First-principles data

Within r2SCAN+SOC, orthorhombic Zr5Si3 [No. 69] is found to have a DOS near E_F (about ±0.4 eV) of 0.890 states/eV per atom.
Within r²SCAN, Hf2TaNb3C6 [P-3m1] is found to have a DOS near E_F (about ±0.4 eV) of 0.294 states/eV per atom.
rhombohedral CuY2Mg3 [No. 166] was studied in LDA+SOC, where its DOS near E_F (about ±0.4 eV) equals 1.001 states/eV per atom.
monoclinic La6GeTe3S2 [No. 12] was studied in r2SCAN+SOC, where its DOS near E_F (about ±0.4 eV) equals 0.456 states/eV per atom.
monoclinic TiZrHf2Se8 [No. 10] was studied in LDA, where its DOS near E_F (about ±0.4 eV) equals 0.225 states/eV per atom.
A15 AlNb3 [No. 223] was studied in LDA, where its DOS near E_F (about ±0.4 eV) equals 1.297 states/eV per atom.
Within HSE06, vanadium incorporated on the Nb sublattice (6-fold site) in orthorhombic Nb3CaO6 [No. 71] (1 out of 12) (remark: doubtful: the cells may be in different spin or electronic states, so their differences needn't come from the stated change) is found to have a DOS near E_F (about ±0.4 eV) of 0.093 states/eV per atom.
Bi incorporated on the Si sublattice (next to 1 Co, 7 Sc and 1 Si) in monoclinic CoSc2Si2 [No. 12] (12.5% Bi doping) was studied in HSE06, where its DOS near E_F (about ±0.4 eV) equals 0.431 states/eV per atom.
orthorhombic V3TiN2 [No. 74] was studied in PBEsol, where its DOS near E_F (about ±0.4 eV) equals 0.811 states/eV per atom.
Within r2SCAN+SOC, tetragonal AgRh2Sc3 [No. 123] is found to have a DOS near E_F (about ±0.4 eV) of 0.573 states/eV per atom.
Within PBEsol, Ga incorporated on the Ir sublattice (13-fold site) in tetragonal Ir3Si [No. 140] (1 out of 24) is found to have a DOS near E_F (about ±0.4 eV) of 0.541 states/eV per atom.
Sb incorporated on the Mo sublattice in A15 Mo3Ge [No. 223] (1 out of 24) was studied in r2SCAN+SOC, where its DOS near E_F (about ±0.4 eV) equals 0.521 states/eV per atom.
Within SG4, tetragonal Rh5ZrP [No. 123] is found to have a DOS near E_F (about ±0.4 eV) of 0.718 states/eV per atom.
tetragonal Fe8V [No. 139] was studied in r2SCAN-L (remark: doubtful), where its DOS near E_F (about ±0.4 eV) equals 0.675 states/eV per atom, its spin polarization ratio near the Fermi energy equals -7.13 % and its largest local magnetic moment (spin contribution) equals 2.402 μ_B.
Within PBEsol, neutral Mo on the W site (site 2 of 2) in hexagonal MoW4NbC6 [No. 187] (48-atom supercell) is found to have a DOS near E_F (about ±0.4 eV) of 0.279 states/eV per atom.
Within r²SCAN, tetragonal Ir5W4Ta [No. 123] is found to have a DOS near E_F (about ±0.4 eV) of 0.492 states/eV per atom.
Ga substituting for Al in Zr2ZnAl [I4/mmm] (1 in 8) was studied in HSE06, where its DOS near E_F (about ±0.4 eV) equals 0.597 states/eV per atom.
Within HSE06, orthorhombic MoTa7Nb [No. 44] is found to have a DOS near E_F (about ±0.4 eV) of 0.978 states/eV per atom and a ΔH_mix relative to NbMo8 (I4/mmm) and NbTa8 (I4/mmm) of -45.21 meV per atom.
Within r²SCAN, Au incorporated on the Pd sublattice in tetragonal Pd2PtMg [No. 123] (1 out of 16) is found to have a DOS near E_F (about ±0.4 eV) of 0.766 states/eV per atom.
A neutral vacant Al site in triclinic AlGa3La3 [No. 2] (28-atom supercell) was studied in HSE06, where its DOS near E_F (about ±0.4 eV) equals 0.572 states/eV per atom.
Within rMS-RPBEl, a neutral vacant Mg site (14-fold site) in tetragonal SnGaMg5 [No. 123] (28-atom supercell) is found to have a DOS near E_F (about ±0.4 eV) of 0.281 states/eV per atom.
Within HSE06, orthorhombic GaCd2Mg [No. 63] is found to have a DOS near E_F (about ±0.4 eV) of 0.258 states/eV per atom.
Within mBEEF, Cd incorporated on the Ag sublattice in tetragonal AgMgCa4 [No. 123] (1 out of 4) is found to have a DOS near E_F (about ±0.4 eV) of 0.849 states/eV per atom.
Yb2Co3NiSi4 [C222] was studied in HSE06, where its DOS near E_F (about ±0.4 eV) equals 0.352 states/eV per atom.
As incorporated on the Ge sublattice in tetragonal Pd5YCaGe2 [No. 123] (1 out of 8) was studied in OFR2, where its DOS near E_F (about ±0.4 eV) equals 0.461 states/eV per atom.
Within HSE06, Au2Cu8Ge [C2/m] is found to have a DOS near E_F (about ±0.4 eV) of 0.238 states/eV per atom.
Within HISS, neutral W on the Nb site (site 2 of 5) in tetragonal ZnWNb14 [No. 123] (32-atom supercell) is found to have a DOS near E_F (about ±0.4 eV) of 0.828 states/eV per atom.
Ta incorporated on the W sublattice (next to 9 Al and 3 Cu) in trigonal Al8CuAgW2 [No. 149] (1 out of 6) was studied in r2SCAN+SOC, where its DOS near E_F (about ±0.4 eV) equals 0.475 states/eV per atom.
Zn substituting for Pd in L12 TiPd3 [Pm-3m] (1 in 24) was studied in r2SCAN+SOC, where its DOS near E_F (about ±0.4 eV) equals 1.063 states/eV per atom.
A neutral Pd vacancy (site 1 of 4) in Pd7Cu3 [C2/m] (30-atom cell) was studied in SOGGA, where its DOS near E_F (about ±0.4 eV) equals 1.120 states/eV per atom.
Within BEEF-vdW, Zr incorporated on the vanadium sublattice in cubic IrMoV2 [No. 225] (1 out of 16) is found to have a DOS near E_F (about ±0.4 eV) of 1.203 states/eV per atom.
Ni substituting for Ir in SrCaIr2Si2 [P4mm] (1 in 8) was studied in LDA, where its DOS near E_F (about ±0.4 eV) equals 0.501 states/eV per atom.